DFT results

| crystal | case | theory | remark | log10 of the Eyring rate per bond in s⁻¹ (80 °C, 1 mol/L of etchant) |
|---|---|---|---|---|
| wet-chemical oxidation of the germanium–silicon bond in Ge(GeH$_{3}$)$_{2}$(OH)–SiH$_{3}$ (SiGe cluster model) by aqueous peracetic acid | 3 additional explicit water molecules, 1 M etchant, stepwise oxidation | PBE0-D3(BJ)/SMD//B3LYP-D4 | this method missed its lab check; the change with temperature is unreliable; the vibrations don't confirm a saddle; ωB97M-V's barriers for Ge and SiGe are far above those from measured etch rates | 0.6 |